Crystal; Symmetry; System; Functional; Result
tetragonal FeYAsS; No. 129; in the FeBiAsS lattice; PBE; "average distance from each atom to its closest neighbor 2.558 Å; average nearest-neighbor distance at the 4-coordinate Y site 2.694 Å"
rhombohedral WMoS₄; No. 160; +2.25% biaxial strain in (0001), no Poisson relaxation; PBE+D3(BJ); "average distance from each atom to its closest neighbor 2.420 Å; d_min(S–first shell) 2.416 Å; maximum distance from S to its first-shell neighbors 2.423 Å"
hexagonal TaNbN₂; No. 174; under uniaxial strain of +3% in the [0001] direction, other dimensions fixed; PBEsol; "average distance from each atom to its closest neighbor 2.083 Å; d_min(Nb–first shell) 2.184 Å; maximum distance from Nb to its first-shell neighbors 2.191 Å"
orthorhombic Ti₂TaPd₃Si₃; No. 38; sheared by +3% between the [010] and [100] axes; r2SCAN; "average distance from each atom to its closest neighbor 2.496 Å; d_min(Ta–first shell) 2.640 Å; maximum distance from Ta to its first-shell neighbors 3.344 Å"